First-principles data

When Ge5Si [Imm2, orthorhombic] (-0.75% isotropic strain within the (001) plane) is calculated with r2SCAN (remark: doubtful), the effective mass of electrons is 0.13 m₀.

We ran PBE on high quartz (silica) (-1.2% isotropic strain within the (11-20) plane) and found that its effective mass of electrons is 0.78 m₀. Experiment gives SiO2 (amorphous) an electron mass of 0.5 m_e (film, tunnelling effective mass, thermally grown thin oxide, Fowler-Nordheim tunnelling).

When magnesium zirconate [Cm, monoclinic] (-1.2% isotropic strain within the (001) plane) is calculated with GLLB-SC (remark: doubtful), the effective mass of electrons is 1.68 m₀.

We ran GFN1-xTB (tight binding) on 10H-silicon carbide [P3m1, trigonal] (ε_[1-100] = +3.6%, uniaxial) and found that its effective mass of electrons is 0.62 m₀. In the lab, unstrained SiC (phase not stated) shows an electron mass of 0.6 m_e (mean value).

When lithium fluoride [Fm-3m, cubic] (ε_[001] = +1.6%, uniaxial) is calculated with LDA, the effective mass of electrons is 0.97 m₀.

We ran LDA on Cd2HfSnO6 [C2/m] and found that its effective mass of electrons is 0.26 m₀.

When ordered NaLiSe0.5Te0.5 [P4mm, tetragonal] is calculated with PBEsol, the effective mass of electrons is 0.26 m₀.

When a sheet of SnO (on the lattice of PbO) is calculated with PBE, the effective mass of electrons is 0.51 m₀.

We ran PBE on Ba2CaO9Ti3 [Amm2, orthorhombic] and found that its effective mass of electrons is 0.82 m₀.

We ran PBE+D3(BJ) on lithium metagermanate [Cmc2_1, orthorhombic] (ε_biax = +1% in the (010) plane, all other strains zero) and found that its effective mass of electrons is 0.53 m₀.

When BaHfO6SnSr [Pmmm, orthorhombic] (uniaxial [010] strain of +1.6%, laterally clamped) is calculated with LDA, the effective mass of electrons is 0.34 m₀.

We ran GLLB-SC on CuGaI4 [I-4, tetragonal] (+2.25% isotropic strain within the (001) plane) and found that its effective mass of electrons is 0.84 m₀.

When ordered InAl0.5Ga0.5S3 [R3, rhombohedral] is calculated with PBE, the effective mass of electrons is 0.09 m₀.

When LaNaO6Zr2 [P4/mmm, tetragonal] is calculated with PBEsol, the effective mass of electrons is 0.52 m₀.

We ran PBEsol on ordered In0.5Al0.5N [P3m1, trigonal] (ε_[0001] = -3%, uniaxial) and found that its effective mass of electrons is 0.15 m₀.

When TiGeO4 [Pmmm] (-2% uniaxial strain along [100]) is calculated with PBE, the effective mass of electrons is 0.51 m₀.

When AlIn2N3 [Cmc2_1, orthorhombic] (+0.75% isotropic strain within the (100) plane) is calculated with PBEsol+D3, the effective mass of electrons is 0.11 m₀.

We ran PBEsol on SnSi2O6 [C222] (on the lattice of GeSi2O6) and found that its effective mass of electrons is 0.63 m₀.

When Al3BiO6 [Pm, monoclinic] is calculated with PBEsol, the effective mass of electrons is 0.82 m₀.

When cubic cadmium sulphide [F-43m, cubic] is calculated with LDA, the effective mass of electrons is 0.09 m₀. When CdS (hexagonal, P63mc) is measured, the electron mass is 0.21 m_e.

When ordered Sc0.5Ga0.5N [P3m1, trigonal] (+3% isotropic strain within the (11-20) plane) is calculated with LDA, the effective mass of electrons is 0.20 m₀.

When tetragonal zirconium dioxide (pressure: 8 GPa) is calculated with BLYP, the effective mass of electrons is 0.79 m₀.

When ordered ZnGa0.5Al1.5O4 [Cm, monoclinic] (ε_[010] = +2%, uniaxial) is calculated with PBEsol, the effective mass of electrons is 0.30 m₀.

We ran PBEsol on AlInO3 [R3c, rhombohedral] and found that its effective mass of electrons is 0.28 m₀.

We ran LDA on Li2TiWF12 [R-3m] (+3% biaxial strain in the (0001) plane) (remark: doubtful) and found that its effective mass of electrons is 8.36 m₀.

When CFKO3Sr [P-6m2, hexagonal] (ε_biax = +2% in the (0001) plane, all other strains zero) is calculated with PBEsol, the effective mass of electrons is 0.59 m₀.

We ran GLLB-SC on SnZrSe4 [I-4] (+1% biaxial strain in the (001) plane) and found that its effective mass of electrons is 0.62 m₀.

When Al2O6SrZr [P4/mmm, tetragonal] (pressure: 3 GPa) is calculated with PBEsol, the effective mass of electrons is 0.58 m₀.

We ran r2SCAN on Al2AsGa4P5 [Cm, monoclinic] (+1% isotropic strain within the (001) plane) and found that its effective mass of electrons is 0.29 m₀.

We ran RPBE on InN5Sc2Y2 [R3m, rhombohedral] (ε_[0001] = -1.5%, uniaxial) and found that its effective mass of electrons is 0.35 m₀.

When CGeSi2 [I-42d, tetragonal] (-1% isotropic strain within the (001) plane) is calculated with GLLB-SC, the effective mass of electrons is 0.25 m₀.

We ran PBE+D3 on ordered GaP0.8As0.2 [I-4, tetragonal] and found that its effective mass of electrons is 0.09 m₀.